Simulation summary

Task: estimate the r²SCAN result for the Li-Pd-Be compound LiPd2Be15 (space group #156).
Answer: energy of formation -0.2 eV per atom

In the lab, WSi2 (I4/mmm) shows a formation enthalpy of -94.1 kJ/mol (298 K).
Q: What does r²SCAN give for tungsten silicide (space group #22) (no spin)?
A: The energy of formation is -0.3 eV per atom.

Task: estimate the r2SCAN+D4 result for Bi3As5O12 (space group #1).
Answer: energy of formation -1.4 eV per atom

Q: What does r2SCAN+rVV10 give for RuRh3AgP12 (space group R-3)?
A: The energy of formation is -0.5 eV per atom.

Task: estimate the r²SCAN result for Ti4CO2 (space group #65).
Answer: energy of formation -1.9 eV per atom

In the lab, ZnSiAs2 (I-42d) shows a formation enthalpy of -92.9 kJ/mol, or -0.241 eV/atom.
Task: estimate the r2SCAN+rVV10 result for zinc silicon diarsenide (space group #115).
Answer: energy of formation -0.2 eV per atom

Task: estimate the r2SCAN+rVV10 result for NaGe3N4 (space group #41).
Answer: energy of formation -0.3 eV per atom

Q: What does r²SCAN give for the Co-Ni-Pt compound Co2NiPt (space group #63)?
A: The energy of formation is -0.1 eV per atom.

Q: What does r2SCAN+U give for the sodium vanadium oxide NaV4O9 (space group #7)?
A: The energy of formation is -2.4 eV per atom.

Q: What does r²SCAN give for the Sc-Mn-Co-Al compound ScMnCo4Al2 (space group #141)?
A: The energy of formation is -0.4 eV per atom.

Task: estimate the r2SCAN+rVV10 result for the strontium calcium yttrium oxide Sr6Ca2YO9 (space group #164).
Answer: energy of formation -3.1 eV per atom

Q: What does r²SCAN give for BiIr2SbSe2 (space group #4)?
A: The energy of formation is -0.4 eV per atom.

Q: What does r2SCAN+rVV10 give for K2Ba6Cd7Sn9Ge30 (space group #146)?
A: The energy of formation is -0.2 eV per atom.

Task: estimate the r²SCAN result for the lithium copper vanadium sulfide Li2CuVS4 (space group #16).
Answer: energy of formation -1.1 eV per atom

Experiment gives NiTe2 (P-3m1) a formation enthalpy of -0.304 eV/atom (298 K).
Task: estimate the r²SCAN result for nickel ditelluride (space group #205).
Answer: energy of formation -0.2 eV per atom

Q: What does r2SCAN+rVV10 give for Li12Mg4Pd5Ge5Te3 (space group #160)?
A: The energy of formation is -0.7 eV per atom.

Q: What does r2SCAN+rVV10 give for the magnesium cadmium phosphide MgCdP4 (space group #7)?
A: The energy of formation is -0.3 eV per atom.

Q: What does r²SCAN give for the Cs-Mg-Bi compound Cs4MgBi2 (space group #140)?
A: The energy of formation is -0.5 eV per atom.

Q: What does r²SCAN give for Cd4Se3S (space group #31)?
A: The energy of formation is -0.8 eV per atom.

Task: estimate the r2SCAN+rVV10 result for the palladium copper silver hydride Pd4Cu2AgH3 (space group #107).
Answer: energy of formation -0.1 eV per atom

Q: What does r2SCAN+rVV10 give for Pb10Hf3Sn7O30 (space group R3)?
A: The energy of formation is -2.0 eV per atom.

Q: What does r²SCAN give for NiPt3Zn2H2 (space group P-3m1)?
A: The energy of formation is -0.2 eV per atom.

Task: estimate the HSE result for InSBr (space group P21/c).
Answer: energy of formation -0.8 eV per atom

Q: What does r2SCAN+rVV10 give for Mg4PdPtAg2 (space group P4/mmm)?
A: The energy of formation is -0.5 eV per atom.